yttrium nickel borocarbide (I4/mmm) / r2SCAN meta-GGA / zero point swelling: 0.75 % of volume / volume at 300 K: 10.86 Å³/atom / density at 300 K: 6.11 g/cm³ / static bulk modulus: 194 GPa / bulk modulus at 0 K: 188 GPa / bulk modulus at 300 K: 186 GPa [experiment: bulk modulus = 200 GPa (298 K, compression under pressure)]